Calculated properties

## GaPd₂La [R3̄m], (112̄0)-oriented surface, 13.1 Å film
HSE results
remark: doubtful: it includes the strain energy of another functional's geometry
surface energy: 1.14 J/m²

## AlAu₂La₂ [P4/mbm]
GGA-PBEsol results
elastic constant C33: 111.0 GPa
elastic constant C44: 35.87 GPa
Poisson's ratio (Hill average): 0.370
longitudinal speed of sound in a polycrystal: 3.376 km/s
transverse speed of sound in a polycrystal: 1.533 km/s
elastic Debye temperature: 176.4 K

## double perovskite barium lutetium tantalate, substitutional Y on the Ba site (YBa), 1 in 8
HSE results
substitution energy: 1.87 eV

## PtCoIr₂ [R3m], (112̄0)-oriented surface, 5.4 Å film
HISS results
density of states within about 0.2 eV of the Fermi level: 0.344 states/eV per atom
spin polarisation near the Fermi level: 24.10 %
largest spin moment on one atom: 2.438 μB